Computed values

We ran vdW-DF-cx on CdHg3Se4 (Pm-3m, #221) (remark: doubtful: the cell and its end members may not have kept one structure) and found that its energy of mixing from CdSe and HgSe in the Fm-3m structure is 2.930 meV/atom.